HSE06 predicts that V_O–S complex near the a-HfO2/a-In2O3 interface (1.0 Å into the amorphous HfO2 from interface 1) (remark: one site in one model; this method missed its lab check) has a +4/+2 trap level above the valence band edge of amorphous In2O3 of 1.05 eV and a +2/0 trap level above the valence band edge of amorphous In2O3 of 1.90 eV.